Computed values

We ran r2SCANh on Mg15ZnSe8S8 (Fmm2) and found that its net magnetic moment μ is 0.00 μ_B/atom.
We ran r²SCAN on Bi7RhSi8O28 (P1) and found that its net magnetic moment μ is 0.00 μ_B/atom.